rev-vdW-DF2//r²SCAN+rVV10 gives the reaction Si2H5* + H* → SiH2* + SiH4(g) (elimination from an adsorbed fragment; the group's SiH3 leaves with the other site's H, and its Si atom bonds to that site) at the two atoms of one dimer (Ge-Si2H5 and Ge-H) on H/Ge(001)-(2×1), H-covered everywhere but the reaction site (2.56 nm² cell) (remark: not checked against measurements; a lower path may exist; a spin crossing wasn't calculated) an E_a of 2.06 eV and an E_a,rev (from adsorbed products) of 1.18 eV.